r2SCAN on HSE06 geometries run on hexagonal boron nitride, C dopant on a B site (C_B), at the measured lattice, charge 0, spin 1/2, about C3v symmetry, nucleus: B with 3 N at 1.44 to 1.45 Å, 3.54 Å from the atom with the most spin, mean of 3 alike finished: ¹¹B quadrupolar coupling constant CQ = 3.74 MHz, Voronoi atomic spin population ρ = 0.001 electrons